Simulation summary

* InSn7As2 (P1): r²SCAN+rVV10 B_0 35 GPa
* BaCaGa4 (P6/mmm): r²SCAN B_0 45 GPa
* Ca2Al2O5 (Ima2): r²SCAN B_0 155 GPa
* CuAlGeSiN4 (Pc): r²SCAN+rVV10 B_0 216 GPa
* SrZnSbI (P-3m1): r²SCAN B_0 17 GPa
* ZnSiO3 (Pnma): r²SCAN B_0 277 GPa [measured: ZnSiO3 (high-pressure P21/c clinopyroxene): bulk modulus = 68 GPa (K0 of high-pressure phase)]
* Mg3TiNi2 (Fd-3m): r²SCAN B_0 87 GPa
* LuHfC2 (R-3m): r²SCAN B_0 186 GPa